{"compound": "TlPaTiO5", "space_group": "C2/c", "method": "DFT-r2SCAN", "bulk modulus [GPa]": 73.7}
{"compound": "ordered BaIrSn0.5Si0.5", "space_group": "P4mm", "method": "r2SCAN+rVV10", "bulk modulus [GPa]": 22.3}